Computed values

Formula  System  Theory  Remark  HOMO energy relative to the polar Pca2_1 phase, anion-aligned [eV]  Conduction band edge relative to that of the polar Pca21 phase, with levels aligned at the anions [eV]
Pbcn-phase Hf0.5Zr0.5O2 with Ba and Ta substituting 6.25% and 12.5% of the cations, respectively  relaxed lattice parameters and positions (zero stress), one Hf13Zr13Ta4Ba2O64 SQS, no configurational averaging  HSE06 on r²SCAN+rVV10 geometries  not checked against measurements  -0.58  0.09
t-phase ZrO2 (space group P42/nmc) with 6.25 cation% Y and 6.25 cation% V  relaxed lattice parameters and positions (zero stress), one Zr28Y2V2O64 SQS, no configurational averaging  HSE06 on r²SCAN+rVV10 geometries  not checked against measurements  -0.09  0.49